formula, space group, case, method, remark, result, experiment
tetragonal Ta2O5, "I4/mmm, No. 139", -, GGA-PBEsol, doubtful: it includes the strain energy of another functional's geometry, energy relative to the Pmmn structure 153.4 meV/atom, -
WC-type MoN, P-6m2, +3% biaxial strain in the (0001) plane, PET-OMat-S (machine-learned potential), -, "energy relative to the unstrained cell 26.80 meV/atom; mean in-plane stress, positive in tension 13.91 GPa", -
orthorhombic Ga2AsSb, "Pmm2, No. 25", lattice parameters set to Al2AsSb values, WC, doubtful, mean Fermi velocity 9.639 10⁵ m/s, -
V, Im-3m, -, r²SCAN, -, density of states within about 0.2 eV of the Fermi level 1.659 states/eV per atom; mean Fermi velocity 4.138 10⁵ m/s, -
monoclinic MgGeO3, "C2/m, No. 12", -1% equibiaxial strain in (001), revPBE+D3(BJ), -, mean electron effective mass 0.36 electron masses, -
monoclinic GeSi2O6, "C2, No. 5", +3% equibiaxial strain in (001), PET-OMat-S (machine-learned potential), -, volume 14.3 Å³ per atom, -
tetragonal RuSnPb2O6, "P4/mmm, No. 123", under 12 GPa, GGA-PBEsol, -, lattice constant a 5.605 Å; lattice constant c 3.850 Å; density 10.03 g/cm³; mean distance to the nearest neighbour 2.103 Å; mean distance from the Ru site to its 6 nearest neighbours 1.943 Å, -
rhombohedral MoTi, "R-3m, No. 166", -, AM05, -, density of states within about 0.2 eV of the Fermi level 1.262 states/eV per atom; mean Fermi velocity 4.257 10⁵ m/s, -
orthorhombic Zn3Mg2O5, "Imm2, No. 44", "under biaxial strain of -2.25% in the (001) plane, other dimensions fixed", rigid-ion Morse (force field), -, "energy relative to the unstrained cell 11.40 meV/atom; mean in-plane stress, positive in tension -7.236 GPa", -
trigonal NiCo2Fe, "P3m1, No. 156", -, r²SCAN, -, computed band gap 0.00 eV, -
trigonal Mn3In2ScO9, "P-3c1, No. 165", -, PBE+U, -, largest spin moment on one atom 3.840 μB, -
Mo, Im-3m, -, GGA-PBE, -, elastic constant C44 102.7 GPa; Poisson's ratio (Hill average) 0.300; longitudinal speed of sound in a polycrystal 6.459 km/s; transverse speed of sound in a polycrystal 3.455 km/s; elastic Debye temperature 457.7 K, "C44 = 110 GPa (bcc, single crystal, 298 K), Poisson's ratio = 0.293 (fiber), longitudinal speed of sound = 6250 m/s (298 K), transverse speed of sound = 3.4 km/s (293 K), Debye temperature = 460 K (calorimetric, natural isotopic composition)"